Calculated properties

Crystal & Space group & System & Functional & Remark & Result \\
\hline
HgKAsO4 & I-4 & - & r2SCAN & - & principal EFG component V_zz at the Hg site 16.1 ×10²¹ V/m²; electric field gradient asymmetry η at the mercury nucleus 0.00 \\
2D heterostructure SbI3/Bi2Te2S & - & - & HSE06 with a spin-orbit shift & - & calculated bandgap of Bi2Te2S 0.576 eV; calculated bandgap of SbI3 2.416 eV \\
Rh(001) on YAlO3(010) (orthorhombic perovskite structure) & - & - & r2SCAN+rVV10 & this method failed a lab check: a work of adhesion's change between two substrates & interface separation energy 1.00 J/m²; work of adhesion W_ad (at most 2γ_metal) 1.00 J/m²; contact angle (CA) 132 deg \\
AuCo6La12 & Im-3 & Mössbauer hyperfine parameters of 197Au & r2SCAN & - & ΔE_Q(Au) -0.12 mm/s; principal EFG component V_zz at the Au site -1.01 ×10²¹ V/m²; electric field gradient asymmetry η at the gold nucleus 0.75 \\